At the GGA-PBEsol level, Rb2MgBr2Cl2 (space group I4/mmm) shows a min. optical phonon freq. at Γ (imag. as negative) of 47.23 cm-1, an average electronic part of the relative permittivity of 2.866, a zero-frequency electronic refractive index (directional average) of 1.693 and a n_e − n_o of 0.006. At the SevenNet-l3i5 (machine-learned potential) level, Cd4 Ge1 Te5 (space group R-3m, no. 166) shows a min. optical phonon freq. at Γ (imag. as negative) of -47.43 cm-1. At the MACE-MPA-0 (machine-learned potential) level, Cd1 Cu1 O4 Zn2 (space group P2/m, no. 10) shows a min. optical phonon freq. at Γ (imag. as negative) of -141.3 cm-1. At the PET-OMat-S (machine-learned potential) level, Li1 P2 Pd2 Sm1 (space group P-3m1, no. 164) shows a min. optical phonon freq. at Γ (imag. as negative) of 95.58 cm-1.